Calculated properties

formula	symmetry	case	theory	result
Cd1 O10 P2 V2	Fdd2	temperature: 300, grain: 50, mass of: Cd, mass: 40.1	Boltzmann equation in the hybrid HSE06, with Cd's mass set to 40.1	mean relative phonon linewidth at 300 K (BTE, HSE06, one element's mass changed) 5.29 %; off-diagonal share of the phonon thermal conductivity at 300 K in an HSE06 BTE calculation with the mass of one atomic species changed 42.34 %; proportion of heat-carrying phonon scattering due to 4-phonon interactions at 300 K (Peierls-Boltzmann equation, HSE06 hybrid functional, one element assigned a different mass) 30.7 %; Λ$_{50}$% of κ$_L$ accumulation (300 K, BTE, HSE06, one element's mass changed) 2.0 nm
Gd5 O12 Y3	C2	-	DFT (r2SCAN)	volume 15.4 Å³/atom
Sr2Au3As	Fmmm	-	DFT (r2SCAN)	mass per unit volume 9.25 g/cm3; ΔE vs. competing phases 36 meV per atom; cohesive energy (E$_{coh}$) 3.67 eV atom⁻¹; electronic density of states at the Fermi level N(E$_F$) 0.31 per eV per atom
Cd2 Mg1 Te3	Cc	-	DFT (r2SCAN)	highest principal lattice thermal conductivity (LTC) at 300 K from an r2SCAN phonon BTE calculation 4.15 W/m-K; lattice thermal conductivity enhancement on isotopic purification at 300 K (r2SCAN) 1.16 %